First-principles data

Ti3S5Se (Cm) was studied in SCAN+rVV10, where its calculated band gap equals 0.00 eV. WSTe (Pm) was studied in DD-RSH-CAM, where its calculated band gap equals 1.42 eV. Sr₃Bi₂Se₆ (R3̄m) was studied in DFT-PBEsol, where its calculated band gap equals 0.62 eV. Within DFT-HSE06, CaCdC₂N₄ (R3̄m) (superlattice period 1 + 1) is found to have a calculated band gap of 4.19 eV.